Calculated properties

With r2SCAN0, we obtain for Na3AgGe2S6 (space group P1) (remark: doubtful: it includes the strain energy of another functional's geometry) a ΔE<sub>mix</sub> vs. Cmc21 Ag<sub>2</sub>GeS<sub>3</sub> and Cmc21 Na<sub>2</sub>GeS<sub>3</sub> of 8.805 meV per atom.